Simulation summary

With r²SCAN+rVV10, we obtain for Hf₀.₅Zr₀.₅O₂:Ga (Pca2₁, 12.5% cation-site substitution, 3.12% of O sites vacant for charge balance) (lattice-matched to the polar phase's (111) plane under +2% biaxial strain, own minimum-energy orientation, cation disorder from a single Hf₁₄Zr₁₄Ga₄O₆₂ SQS) (remark: the best-oriented polar phase is strongly distorted) a unit-cell volume per cation site of 33.98 Å3 and a σ∥ (mean in-plane stress, tensile positive) of 4.7 GPa. Calculations on an H atom (of a hydroxyl; nearest O at 0.995 and 1.69 Å; its O has Ga at 1.87 Å (which has 4 O), Ga at 2.15 Å (5 O), In at 2.34 Å (6 O)) at interstitial H (charge +1; as a hydroxyl; nearest metals Ga at 2.2 Å, Zn at 2.4 Å, Ga at 2.7 Å, In at 2.8 Å and In at 2.9 Å) in amorphous oxide with a metal composition of In:Ga:Zn = 1:4:1 with DFT-r2SCAN (remark: such values missed their lab check, which had only other elements; a learned potential made the glass) yield a NQCC C_Q for ²H of 0.206 MHz and a ηQ of 0.06. Calculations on a Zn atom (bonded to 3 O; to 4 O without the defect; 2.37 Å from the defect) at an O vacancy (charge 0; the missing O was bonded to 1 In and 3 Zn; nearest metals Zn at 1.5 Å, Zn at 2.0 Å, Zn at 2.4 Å, In at 2.5 Å and Zn at 3.1 Å) in amorphous In-Zn oxide (In:Zn = 1:5) with DFT-r2SCAN (remark: not checked against measurements; a learned potential made the glass; with the core hole its sign may differ) yield an initial-state Zn 1s core-level binding energy shift relative to the Zn average in the defect-free film of 0.71 eV and a Zn 1s binding energy shift in the initial-state approximation, relative to the same atom without the defect of 0.57 eV. Calculations on a lone Cr adatom on stepped Rh(111) at the B step (triangular microfacet) with transition-state theory on RPBE with PBEsol's prefactor (remark: the same calculation in r2SCAN+rVV10 missed its lab check on barriers; the search for paths was incomplete; a saddle lies slightly off the traced path) yield a terrace diffusion hop rate per path at 25 °C of 2.3e+10 s⁻¹ and a terrace diffusion hop rate per path at 100 °C of 6e+10 s⁻¹. With LAK on r²SCAN geometries, we obtain for an O atom (bonded to 4 Zn; 3.83 Å from the defect) at interstitial H (charge +1; as a hydroxyl; nearest metals Zn at 2.4 Å, Ga at 2.4 Å, Zn at 2.5 Å, Zn at 2.7 Å and Ga at 2.9 Å) in amorphous Ga-Zn-O with Ga:Zn = 1:2 (remark: such values missed their lab check; a learned potential made the glass) a ¹⁷O quadrupolar coupling constant C_Q of 4.04 MHz. With ωB97M-V//ωB97X-D3(BJ), we obtain for the gas-phase protolysis NiCp2 + CH3CH2OH → Ni(CH3CH2O)Cp + CpH (remark: this method missed its lab check on transition metals' reaction enthalpies) an enthalpy change of the reaction at 298 K of 92.8 kJ mol⁻¹, a ΔrG(100 °C, 1 bar) of 80.2 kJ mol⁻¹, a ΔrG(200 °C, 1 bar) of 77.5 kJ mol⁻¹, a ΔrG(300 °C, 1 bar) of 75.0 kJ mol⁻¹ and a ΔrG(400 °C, 1 bar) of 72.6 kJ mol⁻¹. Calculations on a defect pair of oxygen at the nitrogen position and zirconium at the aluminum position in wurtzite AlN (P6₃mc, #186) (charge -1, spin 1/2, about Cs symmetry, nucleus: Al with 3 N at 1.93 to 1.96 Å, 2.7 Å from the atom with the most spin) with PBEsol on HSE06 geometries yield a quadrupole coupling constant CQ(²⁷Al) of -9.12 MHz and a site spin magnetisation (Voronoi-cell integration) of 0.100 electrons. Calculations on a defect pair of tellurium at the arsenic position and a gallium vacancy in ZB GaAs (charge -1, spin 1/2, about Cs symmetry, nucleus: As with 4 Ga at 2.45 to 2.47 Å, 4.05 Å from the atom with the most spin) with PBEsol on HSE06 geometries (remark: sensitive to the k-mesh; the isotropic part lacks core polarization; in a test radical the isotropic part was over 25% off the all-electron value) yield an isotropic part of the ⁷⁵As hyperfine interaction of 14.3 MHz and an axial component T of the As-75 hyperfine tensor (A∥ = a_iso + 2T) of 13.1 MHz. Calculations on interstitial H at the (110) twin boundary in monoclinic HfO2 (charge +1, one solute atom per 1.15 nm²) with DFT-r2SCAN (remark: not checked against measurements; no finite-size charge correction) yield a ΔE_seg for the preferred segregation site, vs an interstitial site in bulk HfO₂ (<0 = bound) of -0.25 eV. Calculations on Ru(cyclo[CH₂CHCHCHCHCH])* ⟶ Ru* + cyclo[CH₂CHCHCHCHCH]* over ruthenium(101̄5) with a preadsorbed O density of 11.8 nm⁻² (1.35 nm² surface supercell) with harmonic transition-state theory on rev-vdW-DF2 (remark: this method missed its lab check on clean surfaces' barriers; the layer rearranges into a higher form than its reference, and a lower one may exist; the barrier may be too high, as the path starts above the reactants' lowest state; the search may have missed a lower arrangement of the layer; a lower path may have been missed; only an estimate, as no saddle converged) yield a log10 kf(200 °C) in s⁻¹ of -4.3, a log10 kf(300 °C) in s⁻¹ of -1.3 and a log10 kf(400 °C) in s⁻¹ of 0.8. Calculations on an O-vacancy center near the interface of a nitrided SiO₂ gate dielectric on polar-oriented 4H-SiC (0.4 Å into the amorphous SiO2 from interface 1, the Si face, (0001), of 4H-SiC against nitrided SiO2, total charge 0, reaction: Si-Si + NH3 → Si-NH2 + H-Si) with r²SCAN+rVV10 (remark: one path at one site in one model; an end point may not be fully relaxed; may include a change elsewhere in the stack; the path dips below its start; not checked against measurements) yield a formation energy of the initial state from the neutral site and gas-phase NH₃ of -0.21 eV. Calculations on a wurtzite Zn₀.₆₇Mg₀.₃₃O(0001) film sandwiched between Rh-terminated RhAl(001) electrodes under short-circuit conditions (8 cation monolayers (ML), ordered zigzag-chain arrangement of the rarer cation, CsCl-type RhAl lattice-matched to the film by strain, ideal abrupt interfaces, one domain, counting starts at the interface at the tail of P) with r²SCAN+rVV10 (remark: not checked against measurements; the electrode is strained by up to 5.8%) yield a N(EF) in cation plane 1 of 0.019 per eV per cation, a N(EF) in cation plane 2 of 0.0011 per eV per cation, a N(EF) in cation plane 3 of 0.00012 per eV per cation, a N(EF) in cation plane 4 of 2.5e-05 per eV per cation, a N(EF) in cation plane 5 of 7.6e-05 per eV per cation and a N(EF) in cation plane 6 of 0.00096 per eV per cation. With HSE06 on r²SCAN geometries, we obtain for BAs (F-43m) with C on 6.25% of the B sites (2.3×10²¹ cm⁻³) (periodic array of neutral dopants, at the undoped r2SCAN lattice, no spin-orbit coupling) (remark: this method missed its lab check; the band is ill-defined at some k-points) an electron Drude effective mass of 0.420 m0 and an unscreened Drude plasma energy of 2.74 eV. Calculations on Mg on Zr's site in monoclinic ZrO2 (P21/c) (charge 0, C1 symmetry, local vibrational mode: the only one, mainly a stretch of O-O) with DFT-r2SCAN yield a KE(defect O)/KE(mode) of 0.51 and a normalised kinetic energy distribution (KED) weight in the mode for a neighbouring O atom 1.49 Å away from the defect's O of 0.48. Calculations on tin at the coincidence interface joining Ru(0001) to a graphene bilayer (substituting for Ru 3.3 Å from the interface plane, one solute atom per 0.82 nm², matched at 13:16 surface cells, rotated by 13.9°, graphene strained by -1% and -1%) with r²SCAN+rVV10 (remark: not checked against measurements; an idealized interface, with no sites tried inside the graphene) yield a segregation energy ΔE_seg from a bulk Ru substitutional site (negative if bound) of -0.09 eV. With DFT-r2SCAN, we obtain for a freestanding 1.91 nm thick membrane with (101̄0) surface orientation, made of Re (P6₃/mmc, #194) (thickness 16 atomic layers, two Re-terminated surfaces, each cut 0.80 Å above the underlying layer, T = 300 K, I ∥ [0001]) (remark: not checked against measurements) a ballistic-limit G/W (chemical potential shift Δμ = -0.2 eV) of 28.3 G₀/nm, a ballistic-limit G/W (chemical potential shift Δμ = -0.1 eV) of 27.7 G₀/nm, a ballistic-limit G/W (chemical potential shift Δμ = +0.1 eV) of 25.2 G₀/nm and a ballistic-limit G/W (chemical potential shift Δμ = +0.2 eV) of 24.9 G₀/nm.